Simulation summary

O-modified Ge(100) (0.8 O atoms/nm² added to the clean p(2×2) buckled-dimer surface), recoil ejection of GeO from the surface, kick along the outward normal to the group GeO as a whole with ligands that it shared with its neighbours, which has 2 Ge-Ge and 1 O-Ge bonds to the surface and whose Ge lies 0.07 Å below the highest atom, 1.28 nm² cell at 0 K, one trajectory after a recoil of 5.461 eV by r2SCAN molecular dynamics -> kinetic energy of the GeO along the normal (at 15.89 fs) 4.23 eV, kinetic energy of the GeO along the normal (at 36.34 fs) 2.10 eV, kinetic energy of the GeO along the normal (at 63.34 fs) 1.37 eV, kinetic energy of the GeO along the normal (at 90.34 fs) 1.74 eV, kinetic energy of the GeO along the normal (at 117.34 fs) 1.16 eV, kinetic energy of the GeO along the normal (at 156.34 fs) 0.62 eV